{"formula": "VCu", "sg": "Pm-3m, cubic", "xc": "PBEsol+DMFT", "computed energy band gap [eV]": 0.0}
{"formula": "ramsdellite TiO2", "sg": "Pnma", "case": "+2.4% biaxial strain in the (100) plane", "xc": "GFN1-xTB (tight binding)", "computed energy band gap [eV]": 2.0, "expt.": "unstrained TiO2 (phase not stated): band gap 3.0 eV (298 K)"}